First-principles data

[DFT-HSE06] tetragonal Ge2NSc2V2 (space group I4/mmm): density of states within about 0.4 eV of the Fermi level = 0.636 states/eV per atom
[HISS] tetragonal AsRh2SiSr (space group I4mm): density of states within about 0.4 eV of the Fermi level = 0.316 states/eV per atom
[DFT (LDA)] Zr5Cu3 (space group P4/mmm), neutral O interstitial, 32-atom cell: density of states within about 0.4 eV of the Fermi level = 0.854 states/eV per atom
[DFT-r2SCAN] hexagonal TaZn2 intermetallic (space group P6_3/mmc), gallium-on-zinc substitution (GaZn) (6-fold site), x_Ga = 12.5%: lattice constant a = 4.997 Å, lattice constant c = 8.103 Å, mean distance from the doped site to its 6 nearest neighbours = 2.537 Å, change in volume per atom = 0.375 %
[DFT-HSE06] (010) orthorhombic ordered Rb0.5K0.5C surface (space group Pnma), film thickness 8.6 Å: electron affinity = 0.71 eV
[DFT-HSE06] β-Ge3N4 (space group P6_3/m), antimony-on-nitrogen substitution (SbN) (site 2 of 2), site fraction 1/16: computed widest gap near the Fermi level = 1.061 eV
[r2SCAN+D3(BJ)-ATM] triclinic strontium calcium copper fluoride SrCa2CuF8 (space group P-1), neutral hydrogen interstitial defect (H_i), 36 atoms/cell: net spin moment of the cell = 2 μB, largest spin moment on one atom = 0.641 μB
[PET-MAD-S 1.6 (machine-learned potential)] rhombohedral strontium tin fluoride SrSnF6 (space group R-3m): volume = 13.8 Å³/atom
[AM05] orthorhombic ordered In2BiSe0.75S0.25 (space group C222) (remark: doubtful: it includes the strain energy of another functional's geometry): energy of mixing from In2BiSe and In2BiS in the I41/amd structure = 1.340 meV/atom
[HSEsol] (10-11) rhombohedral potassium niobium oxide KNbO3 surface (space group R-3), film thickness 9.1 Å: computed band gap = 5.47 eV
[DFT-r2SCAN] tetragonal VNi intermetallic (space group P4/nmm), cobalt-on-nickel substitution (Co_Ni), site fraction 1/16: substitution energy = 0.31 eV
[DFT-HSE06] orthorhombic BrCsI2 (space group Pnma), neutral bromine-site vacancy (VBr), 32-atom simulation cell, with respect to the elemental phases (remark: doubtful: it includes the strain energy of another functional's geometry): formation energy = 1.32 eV
[LAK] orthorhombic TaTi4Pt3 intermetallic (space group Cmmm) (remark: doubtful: it includes the strain energy of another functional's geometry): energy of mixing from Ta5Pt3 and Ti5Pt3 in the Cmmm structure = -0.496 meV/atom
[HSE12s] orthorhombic La3Ir3Ga2 intermetallic (space group Cmcm): computed band gap = 0.00 eV
[DFT-PBEsol] KNa2SbCl6 (space group R3), Mg substituting for Na (site 1 of 2), 1 in 8: substitution energy = 1.11 eV
[HSE12s] monoclinic ordered Mg2.5Zn0.5In (space group C2/m): density of states within about 0.4 eV of the Fermi level = 0.343 states/eV per atom
[SOGGA] tetragonal Cl4FK2V (space group P4/mmm), neutral vanadium-site vacancy (v_V), 32 atoms/cell: density of states within about 0.4 eV of the Fermi level = 0.460 states/eV per atom, spin polarisation near the Fermi level = 65.31 %, net spin moment of the cell = 3.022 μB, largest spin moment on one atom = 1.033 μB
[DFT-HSE06] K2CuNbSe4 (space group Fddd), (010) surface, 13.4 Å film: computed smallest direct gap = 2.265 eV
[PET-MAD-S 1.6 (machine-learned potential)] monoclinic As10Au3Ba6Cu9Zn2 (space group P2), two solute atoms far from each other: interaction energy of the pair (negative for attraction) = 0.716 eV
[DFT (LDA)] Si3As4 (space group P-43m), Sn substituting for As, 1 in 16 (remark: doubtful: it includes the strain energy of another functional's geometry): substitution energy = 0.88 eV
[DFT-PBEsol] triclinic Ag3Zn4Al4 intermetallic (space group P-1), neutral antisite zinc on the aluminum sublattice (ZnAl) (next to 4 Ag, 3 Al and 5 Zn), 33-atom simulation cell, with respect to the elemental phases: formation energy = 0.06 eV
[DFT-r2SCAN] monoclinic ordered Fr4HgAs0.5P1.5 (space group Pm): energy of mixing from Fr4HgP2 and Fr4HgAs2 in the R-3m structure = 0.433 meV/atom
[PET-OMat-S (machine-learned potential)] hexagonal MgZnGa intermetallic (space group P-6m2), (11-20) facet, film thickness 13.0 Å: surface energy = 0.67 J/m2
[DFT-HSE06] LiNbO3-type O3SnZn, phosphorus-on-tin substitution (PSn), site fraction 1/8: substitution energy = 1.88 eV